Simulation summary

La2AuIn8 [P4/mmm, tetragonal], point defect Ba_La, 1-in-8 replacement | r²SCAN | D(E) averaged from about 0.4 eV below to about 0.4 eV above E_F: 0.425 states/eV per atom